We ran r2SCAN on V_O^{0} (site 3 of 3) in B-tantala (supercell size: 28 atoms) and found that its computed largest eigenvalue gap in the neighborhood of the Fermi level is 2.193 eV and its computed electronic gap between occupied and empty levels is 0.759 eV. In the lab, undoped Ta2O5 (phase not stated) shows a band gap of 3.9 eV.

When V_O^{0} in anatase titania (supercell size: 30 atoms) is calculated with PBEsol, the computed largest eigenvalue gap in the neighborhood of the Fermi level is 2.526 eV and the computed electronic gap between occupied and empty levels is 0.000 eV. Measurements on undoped TiO2 (anatase, I41/amd) find a band gap of 3.3 eV (approximate value).

We ran HSEsol on Sn_Se^{0} (next to 1 Ge and 2 Sn) in a sheet of GeSe6Sn2 (supercell size: 27 atoms) and found that its computed largest eigenvalue gap in the neighborhood of the Fermi level is 0.771 eV and its computed electronic gap between occupied and empty levels is 0.407 eV.

When monoclinic Ge2N4Si (space group #6) is calculated with HSE06+D3(BJ), the computed largest eigenvalue gap in the neighborhood of the Fermi level is 4.212 eV and the computed electronic gap between occupied and empty levels is 4.212 eV.